Computed values

Au$_{2}$Ti (I4/mmm), (101) surface, 12.7-Å-thick slab; PBEsol; γ$_{surf}$: 2.14 J m-2
TaPtZn2 (P4mm), (110) surface, 6.0 Å film; PET-OMat-S (machine-learned potential); γ$_{surf}$: 1.61 J m-2
α-AlNaH$_{4}$, (101) surface, 9.0-Å-thick slab; LDA (remark: doubtful: it includes the strain energy of another functional's geometry); γ$_{surf}$: 0.31 J m-2
Al$_{2}$Ga$_{2}$NP$_{3}$ (Cm), (010) surface, 7.3-Å-thick slab; r2SCAN; γ$_{surf}$: 0.80 J m-2
InAuTe$_{2}$ (P2$_{1}$), (100) surface, 6.8-Å-thick slab; r2SCAN (remark: doubtful: it includes the strain energy of another functional's geometry); γ$_{surf}$: 0.02 J m-2
AuRh$_{2}$La$_{2}$ (Cmmm), (110) surface, 3.8-Å-thick slab; PBEsol; γ$_{surf}$: 1.15 J m-2
vacancy-ordered double perovskite PdRb$_{2}$Br$_{6}$, (110) surface, 7.3-Å-thick slab; r2SCAN; γ$_{surf}$: 0.13 J m-2
V3Ir (Fm-3m), (110) surface, 10.5 Å film; optB88-vdW (remark: doubtful: it includes the strain energy of another functional's geometry); γ$_{surf}$: 3.05 J m-2
Sc4S5Se (C2/m), (010) surface, 7.4 Å film; r2SCAN; γ$_{surf}$: 0.71 J m-2
Sn$_{2}$Co (I4/mcm), (100) surface, 12.6-Å-thick slab; r2SCAN+rVV10; γ$_{surf}$: 1.11 J m-2
IrTaHf$_{2}$ (P4/mmm), (110) surface, 6.9-Å-thick slab; SevenNet-l3i5 (machine-learned potential); γ$_{surf}$: 1.45 J m-2
Ni$_{2}$ScB$_{2}$C (I4/mmm), (100) surface, 10.0-Å-thick slab; r2SCAN+rVV10; γ$_{surf}$: 2.81 J m-2
Bi$_{3}$Au$_{3}$Ba (P6$_{3}$/m), (0001) surface, 4.8-Å-thick slab; PBEsol; γ$_{surf}$: 0.58 J m-2
CuAuSr$_{2}$ (P2$_{1}$/m), (100) surface, 11.5-Å-thick slab; SOGGA (remark: doubtful: it includes the strain energy of another functional's geometry); γ$_{surf}$: 0.61 J m-2
WU$_{2}$ (I4/mmm), (100) surface, 6.8-Å-thick slab; PBEsol; γ$_{surf}$: 2.41 J m-2
Bi$_{2}$AuSb (R$\bar{3}$m), (10$\bar{1}$0) surface, 11.2-Å-thick slab; PBEsol; γ$_{surf}$: 0.58 J m-2
Ca2NH (Fd-3m), (001) surface, 12.5 Å film; HSE06; γ$_{surf}$: 0.62 J m-2
AgSc$_{3}$Mg$_{4}$ (P4/mmm), (110) surface, 4.9-Å-thick slab; LDA (remark: doubtful: it includes the strain energy of another functional's geometry); γ$_{surf}$: 1.19 J m-2
IrSrSi (P4/nmm), (100) surface, 8.2-Å-thick slab; HSE06 (remark: doubtful: it includes the strain energy of another functional's geometry); γ$_{surf}$: 1.19 J m-2
Sn$_{2}$InAu$_{8}$ (C2/m), (100) surface, 14.7-Å-thick slab; r2SCAN (remark: doubtful: it includes the strain energy of another functional's geometry); γ$_{surf}$: 0.43 J m-2
Nb$_{3}$Si$_{2}$ (P4/mbm), (101) surface, 9.3-Å-thick slab; r2SCAN; γ$_{surf}$: 2.57 J m-2
In$_{3}$AgRh$_{2}$La$_{3}$ (P$\bar{6}$2m), (10$\bar{1}$0) surface, 6.5-Å-thick slab; PBEsol; γ$_{surf}$: 1.12 J m-2
PdTe5 (P2/m), (100) surface, 20.3 Å film; r2SCAN; γ$_{surf}$: 0.28 J m-2
Ni$_{8}$Pt (I4/mmm), (100) surface, 11.2-Å-thick slab; MEAM (force field); γ$_{surf}$: 1.88 J m-2